* Al2 Rh2 Sr1 in No. 129: r2SCAN meta-GGA strontium 4d density of states at the Fermi energy per eV per strontium atom 0.29, rhodium 4d density of states at the Fermi energy per eV per rhodium atom 0.32, aluminum 3p density of states at the Fermi energy per eV per aluminum atom 0.42
* Ca4 P2 Se1 in No. 227: r2SCAN+rVV10 ΔH_f -1.52 eV/atom
* Bi1 O6 Sr2 Y1 in No. 14: HSE06 hybrid DFT computed direct band gap 4.03 eV, computed E_g^SOC 3.85 eV, computed min. direct gap (incl. SOC) 4.07 eV
* Cr4 Ga1 Mn1 S8 in No. 216: r2SCAN meta-GGA volume-normalised absorption cross-section of a small spherical particle in water over 400–700 nm 7.5 μm²/μm³, volume-normalised absorption cross-section of a small spherical particle in water over 700–1350 nm 3.0 μm²/μm³